- anatase TiO2 supercell of 24 formula units with 2 Ti replaced by Ga and 1 O vacancy, most stable configuration found, stress-free, Pm symmetry: r2SCAN+rVV10 (remark: not checked against measurements) minimum Ti bond distance d_min 1.776 Å, maximum Ti displacement from the ideal position 0.24 Å, minimum Ga bond distance d_min 1.878 Å